First-principles data

## diamond (carbon), hydrogen interstitial defect neighboring silicon at a substitutional site, charge +1, C1 symmetry
HSE06 at r2SCAN's lattice results
mean distance from H to 2 C neighbours (for the defect's H, 96-site cell, one k-point): 1.146 Å